{"compound": "(101)-oriented alpha-cristobalite SiO2 with 4.9 Q3 Si-OH surface sites per nm²", "system": "band of the O-H stretch of OH bonded to Hf (the highest in wavenumber of 3 such; one mode per cell) at the reacting site before the step Hf-O-H* + Zr(NMe2)4 → Hf-O-Zr(NMe2)3* + HNMe2 (earlier: HfCl4 binds at O-H and loses Cl as HCl, then H2O replaces the grafted group's Cl with OH, releasing HCl (three times)), 1.6 nm² surface cell", "method": "rev-vdW-DF2", "remark": "such values missed their lab check in r2SCAN+rVV10", "harmonic wavenumber [cm-1]": 3804}